We ran r2SCAN+rVV10 on CuAlP2S6 (P-31c) and found that its density is 3.00 g/cm³ and its cohesive energy is 3.87 eV/atom.
When TlPF6 (R-3m) is calculated with r2SCAN+rVV10, the energy of formation is -2.73 eV per atom.